formula  symmetry  system  method  remark  result
scheelite-type YVO₄  -  antisite vanadium on the yttrium sublattice  r2SCAN with HSE06 band edges  -  zero phonon line (hole capture at charge 0) 2.28 eV; relaxation energy (hole capture at charge 0) 1.08 eV; mean phonon energy (hole capture at charge 0) 52 meV; classical barrier to nonradiative capture (hole capture at charge 0) 0.33 eV; emission peak if radiative (hole capture at charge 0) 1.20 eV; emission width at 300 K (hole capture at charge 0) 0.64 eV
tetragonal WO₃ (tungsten oxide)  P-42₁m  oxygen interstitial (Oᵢ)  r2SCAN with HSE06 band edges  The perfect crystal gains by a distortion that a defect or a carrier set off in another calculation, so it is probably unstable at 0 K, and these numbers are for the undistorted form  zero phonon line (electron capture at charge +2) 1.25 eV; relaxation energy (electron capture at charge +2) 0.84 eV; mean phonon energy (electron capture at charge +2) 96 meV; classical barrier to nonradiative capture (electron capture at charge +2) 0.05 eV
monoclinic BaPd(PO₄)₂  C2/m  antisite barium on the palladium sublattice (Ba_Pd)  r2SCAN with HSE06 band edges  further charges may be stable  zero phonon line (electron capture at charge -1) 1.19 eV; relaxation energy (electron capture at charge -1) 0.62 eV; mean phonon energy (electron capture at charge -1) 96 meV; classical barrier to nonradiative capture (electron capture at charge -1) 0.13 eV
Te2SO7  Pmn21  V on Te's site  r2SCAN+rVV10 with HSE06 band edges  further charges may be stable  zero phonon line (hole capture at charge -1) 2.49 eV; relaxation energy (hole capture at charge -1) 1.04 eV; mean phonon energy (hole capture at charge -1) 76 meV; emission peak if radiative (hole capture at charge -1) 1.44 eV; emission width at 300 K (hole capture at charge -1) 0.70 eV
c-Si  -  interstitial carbon (Cᵢ)  HSE06  -  zero phonon line (electron capture at charge +1) 0.80 eV; relaxation energy (electron capture at charge +1) 0.14 eV; emission peak if radiative (electron capture at charge +1) 0.65 eV; emission width at 300 K (electron capture at charge +1) 0.24 eV
orthorhombic CsTaB₂O₆  Pmn2₁  boron interstitial (Bᵢ)  r2SCAN with HSE06 band edges  further charges may be stable  zero phonon line (hole capture at charge +2) 3.51 eV; relaxation energy (hole capture at charge +2) 1.09 eV; emission peak if radiative (hole capture at charge +2) 2.42 eV
monoclinic BaW₂TeO₉  P2₁  antisite tungsten on the tellurium sublattice (W_Te)  r2SCAN with HSE06 band edges  -  zero phonon line (hole capture at charge +1) 3.41 eV; relaxation energy (hole capture at charge +1) 0.94 eV; mean phonon energy (hole capture at charge +1) 72 meV; classical barrier to nonradiative capture (hole capture at charge +1) 1.61 eV; emission peak if radiative (hole capture at charge +1) 2.46 eV; emission width at 300 K (hole capture at charge +1) 0.65 eV
rhombohedral Ba₃(AsO₄)₂  R-3m  arsenic-site tungsten (W_As)  r2SCAN with HSE06 band edges  -  zero phonon line (hole capture at charge 0) 4.99 eV; relaxation energy (hole capture at charge 0) 1.64 eV; mean phonon energy (hole capture at charge 0) 61 meV; lower bound on the Huang Rhys factor (hole capture at charge 0) 27.0; classical barrier to nonradiative capture (hole capture at charge 0) 1.72 eV; emission peak if radiative (hole capture at charge 0) 3.35 eV
BaGa2Si2O8  C2/c  interstitial H  r2SCAN with HSE06 band edges  -  zero phonon line (hole capture at charge 0) 4.36 eV; relaxation energy (hole capture at charge 0) 2.24 eV; mean phonon energy (hole capture at charge 0) 62 meV; classical barrier to nonradiative capture (hole capture at charge 0) 0.51 eV; emission peak if radiative (hole capture at charge 0) 2.13 eV; emission width at 300 K (hole capture at charge 0) 0.96 eV
tetragonal ordered Ga₀.₅Al₀.₅Sb  P-4m2  antisite antimony on the gallium sublattice (Sb_Ga)  DD-RSH-CAM  further charges may be stable  zero phonon line (hole capture at charge 0) 0.67 eV; relaxation energy (hole capture at charge 0) 0.10 eV; mean phonon energy (hole capture at charge 0) 23 meV; emission peak if radiative (hole capture at charge 0) 0.57 eV; emission width at 300 K (hole capture at charge 0) 0.18 eV
monoclinic Bi₂O₃ (bismuth oxide)  P2₁/c  bismuth interstitial (Biᵢ)  r2SCAN with HSE06 band edges  further charges may be stable  zero phonon line (hole capture at charge +1) 1.70 eV; relaxation energy (hole capture at charge +1) 0.68 eV; mean phonon energy (hole capture at charge +1) 37 meV; lower bound on the Huang Rhys factor (hole capture at charge +1) 18.5; classical barrier to nonradiative capture (hole capture at charge +1) 0.37 eV; emission peak if radiative (hole capture at charge +1) 1.01 eV
orthorhombic Ba₄B₂ON₄  Cmce  antisite nitrogen on the boron sublattice (N_B)  r2SCAN with HSE06 band edges  further charges may be stable  zero phonon line (electron capture at charge +2) 2.20 eV